According to LDA+U, a (112̄0)-oriented NaFeO₆I surface [P312] (t_film = 10.0 Å) has a total magnetic moment per atom of 0.4 μ_B/atom. At the LDA level, K₄TlInCl₆ [C2/m] (remark: doubtful: it includes the strain energy of another functional's geometry) shows a formation energy of -1.7 eV atom⁻¹. According to WC, a (001) thin film of Sc₆Ag₅Sn (roughly 7 Å in thickness, a {110} face of the cubic parent, outermost silver substituted with copper) (remark: doubtful) has a density of states N(E) averaged over approximately EF ± 0.2 eV of 1.255 states/eV per atom. At the r²SCAN level, the (10-10) surface of Sc2FeCo3 [P63/mmc] (8.4 Å film) shows a total magnetic moment per atom of 1.0 μ_B/atom.